Calculated properties

Cd3Pb2Se5 (Imm2, #44) | mBEEF | calculated smallest direct gap 2.007 eV
BaSrIn2Sb2 (P-3m1) | PET-MAD-S 1.6 (machine-learned potential) (remark: without LO-TO splitting) | highest zone-center phonon 144 cm-1
Ni8B3C (P422, #89), +1.2% biaxial strain in the (110) plane | HISS | density of states within about 0.4 eV of the Fermi level 0.324 states/eV per atom | energy relative to the unstrained cell 3.228 meV/atom | mean in-plane stress, positive in tension 5.094 GPa
cubic Laves phase UMn2 | r²SCAN (remark: doubtful) | formation energy 0.03 eV/atom
InSeBr (P3m1, #156) | MS2 (remark: doubtful) | electron effective mass 0.22 m_e
Ba3Y4O9 (R3), -1% biaxial strain in the (10-10) plane | PBEsol | volume 16.5 Å³/atom
CuBiO2 (Pma2, #28), at 10 GPa | r2SCAN+D3(BJ) | calculated smallest direct gap 0.358 eV
CoGaAl (P42/mmc) | SevenNet-l3i5 (machine-learned potential) (remark: without LO-TO splitting) | highest zone-center phonon 369 cm-1
GaIn2B2P4N (Imm2, #44) | PET-MAD-S 1.6 (machine-learned potential) | volume 16.2 Å³/atom
NbFe2Si (Fm-3m) | r²SCAN | formation energy -0.22 eV/atom
Zr2NiGeSi (C2/m, #12), -2.4% biaxial strain in the (001) plane | PBEsol | density of states within about 0.2 eV of the Fermi level 0.543 states/eV per atom | energy relative to the unstrained cell 17.51 meV/atom | mean in-plane stress, positive in tension -7.787 GPa
Sc3IrCuNiAl3 (P-62m) | r²SCAN | density 5.838 g/cm³ | mean distance to the nearest neighbour 2.601 Å | lattice constant a 6.540 Å | lattice constant c 8.144 Å | mean distance from the Sc site to its 11 nearest neighbours 2.963 Å
Ba6NiAg (P-31c, #163) | PET-OMat-S (machine-learned potential) | elastic constant C44 5.65 GPa | Poisson's ratio (Hill average) 0.261 | longitudinal speed of sound in a polycrystal 2.204 km/s | transverse speed of sound in a polycrystal 1.253 km/s | elastic Debye temperature 111.5 K
CaHgGe (Pnma) | r²SCAN | reflectance at 589 nm 58.73 % | refractive index at 193 nm 1.089 | extinction coefficient at 193 nm 1.778
Mo2GeSe6 (C2/m) | rev-vdW-DF2 | formation energy -0.44 eV/atom
BaFeTeO6 (P312, #149) | LDA | magnetic moment 0.22 μB/atom